Simulation summary

Sr2ZnAl [Amm2]; DFT (r2SCAN); imaginary part of the dielectric constant due to interband transitions at 0.5 eV 41; imaginary part of the dielectric constant due to interband transitions at 0.75 eV 20; imaginary part of the dielectric constant due to interband transitions at 1 eV 16; imaginary part of the dielectric constant due to interband transitions at 1.25 eV 17; imaginary part of the dielectric constant due to interband transitions at 1.5 eV 17; imaginary part of the dielectric constant due to interband transitions at 2 eV 9.3
V5Fe2 [C2/m]; DFT (r2SCAN); K_0 133 GPa
Ba2NF [R3m]; DFT (r2SCAN); ΔE_hull 20 meV atom⁻¹; E_coh per atom 4.38 eV per atom; theoretical density 5.62 g cm⁻³
CsAlPH [P63mc]; DFT (r2SCAN); modulus of the aluminum nuclear quadrupole coupling e²Qq/h 2.09 MHz; max. NQR freq. (Al) 0.628 MHz; principal EFG component V_zz at the P site -4.13 ×10²¹ V/m²; electric field gradient asymmetry η at the phosphorus nucleus 0.00; principal EFG component V_zz at the H site 0.88 ×10²¹ V/m²; electric field gradient asymmetry η at the hydrogen nucleus 0.00
KHPO3F [P21]; r2SCAN shifted to the HSE06 gap; refractive index at 589 nm in a direction 27° from the a axis 1.46; n_b(589 nm) 1.47; 589 nm refractive index for polarization 27° off the c-axis 1.49
Ni3Pt7 [P-1]; DFT (r2SCAN); Ni-site μ_spin magnitude (incl. SOC) 1.03 μB; total spin moment M_spin with spin–orbit coupling (SOC) 4.74 μB per formula unit
RbPbSbBr6 [P312]; r2SCAN+rVV10 shifted to the HSE06 gap; energy at which direct absorption first reaches 1 per micrometre 3.48 eV; calculated optical absorption onset relative to E_g 0.09 eV; energy at which direct absorption first reaches 10 per micrometre 3.64 eV; α_direct at λ = 589 nm 0.00 per μm; maximum theoretical PV efficiency for a 0.5-micrometer-thick absorber (direct absorption only) 1.4 %
Rb3NbPo4 [I-43m]; r2SCAN+rVV10; ΔE(VB1–VB2) 0.00 eV
Ca3RuN3 [Cmcm]; DFT (r2SCAN); d ln μ/d ln V of the magnetic moment μ 0.42; incompressibility K 94.4 GPa
Zr12PtIn3 [P4/mmm]; DFT (r2SCAN); first-neighbor distance r(Zr–Pt) 3.05 angstrom; Zr–Zr nearest-neighbor distance 3.05 angstrom; first-neighbor distance r(Zr–In) 3.13 angstrom
LaPtGe3 [I4mm]; DFT (r2SCAN); stiffness coefficient c11 157 GPa; stiffness coefficient c12 84.3 GPa; stiffness coefficient c13 75.5 GPa; stiffness coefficient c33 159 GPa; stiffness coefficient c44 44.7 GPa; stiffness coefficient c66 46.2 GPa
BaPd9Ge2 [I41/amd]; DFT (r2SCAN); number of electrons in occupied 4p states per Ge atom 2.6; occupied Ge 4p band center relative to the Fermi level -4.34 eV
Zr3Fe8Al [P3m1]; DFT (r2SCAN); unscreened plasma frequency 2.22 eV; rms band velocity at the Fermi level 2.51 ×10⁵ m/s; ρ·λ 28.3 ×10⁻¹⁶ Ω m²; minimum plasma energy ħω_p 2.14 eV; Drude plasma energy (maximum over directions) 2.26 eV; ρλ along the most favorable axis 27.7 ×10⁻¹⁶ Ω m²
CaBiTaO5 [Pbca]; DFT (r2SCAN); ΔE(VB1–VB2) 0.00 eV
NiCoSe4 [P2/m]; r2SCAN+rVV10; magnetic moment 0.0 Bohr magnetons per atom
Ba2CoInO5 [P21]; r2SCAN+U; stiffness coefficient c11 174 GPa; stiffness coefficient c12 50.2 GPa; stiffness coefficient c13 52.7 GPa; stiffness coefficient c22 109 GPa; stiffness coefficient c23 71.9 GPa; stiffness coefficient c33 85.1 GPa
Y2MgIr3Ga4 [P-4m2]; DFT (r2SCAN); reflectance at 450 nm 54 %; reflectance at 550 nm 53 %; reflectance at 633 nm 57 %; reflectance at 650 nm 59 %
Ca3Gd4O9 [R3]; r2SCAN shifted to the HSE06 gap; energy at which direct absorption first reaches 1 per micrometre 5.34 eV; calculated optical absorption onset relative to E_g 0.13 eV; energy at which direct absorption first reaches 10 per micrometre 6.01 eV; α_direct at λ = 589 nm 0.00 per μm; maximum theoretical PV efficiency for a 0.5-micrometer-thick absorber (direct absorption only) 0.0 %
Cu4AgZn5 [P4/mmm]; DFT (r2SCAN); stiffness coefficient c11 142 GPa; stiffness coefficient c12 119 GPa; stiffness coefficient c13 123 GPa; stiffness coefficient c33 136 GPa; stiffness coefficient c44 86.4 GPa; stiffness coefficient c66 85.8 GPa
NbFe6Al5 [Immm]; DFT (r2SCAN); partial DOS of Nb 4d states at E_F per eV and Nb atom 0.39; partial DOS of Fe 3d states at E_F per eV and Fe atom 0.79; partial DOS of Al 3p states at E_F per eV and Al atom 0.12
C28H40N4O4 [P-1]; r2SCAN+rVV10; average QTAIM charge of C 0.18 e; average QTAIM charge of H 0.08 e; average QTAIM charge of O -1.28 e; average QTAIM charge of N -0.83 e
TaNiTe2 [P21/c]; r2SCAN+rVV10; density of states at the Fermi energy 0.40 per eV per atom
NiPdPt [Cmcm]; DFT (r2SCAN); d ln μ/d ln V of the magnetic moment μ 0.13; incompressibility K 195 GPa
YAgTe2 [P-421m]; r2SCAN+rVV10; dE_g/dP -24.9 meV/GPa; calculated band gap volume deformation potential 1.18 eV; calculated direct-gap volume deformation potential a_V 1.08 eV; incompressibility K 47.2 GPa
RaTeSe2 [Pm]; r2SCAN+rVV10; E_form -1.2 eV per atom
V3Cr2Ru3 [Immm]; DFT (r2SCAN); number of electrons in occupied 3d states per V atom 3.8; occupied V 3d band center relative to the Fermi level -2.64 eV; number of electrons in occupied 3d states per Cr atom 5.0; occupied Cr 3d band center relative to the Fermi level -2.44 eV; number of electrons in occupied 4d states per Ru atom 7.3; occupied Ru 4d band center relative to the Fermi level -3.45 eV
CaLaCuSe3 [Pnma]; r2SCAN+rVV10; ΔE(VB1–VB2) 0.15 eV
Ca3Hg [Pnma]; DFT (r2SCAN); unscreened plasma frequency 2.11 eV; rms band velocity at the Fermi level 3.58 ×10⁵ m/s; ρ·λ 44.0 ×10⁻¹⁶ Ω m²; minimum plasma energy ħω_p 2.10 eV; Drude plasma energy (maximum over directions) 2.11 eV; ρλ along the most favorable axis 40.9 ×10⁻¹⁶ Ω m²
Y10In3Sn3 [P-62m]; DFT (r2SCAN); E_form -0.7 eV per atom
Cs6PbF8 [R-3]; DFT (r2SCAN); number of electrons in occupied 2p states per F atom 5.8; VBM-referenced center of mass of the occupied F 2p partial DOS -1.74 eV
Ac3CuAl2O9 [P-3m1]; DFT (r2SCAN); magnetic moment 0.0 Bohr magnetons per atom
Ge7Si25 [P1]; r2SCAN+SOC; r2SCAN band gap with spin-orbit coupling 0.70 eV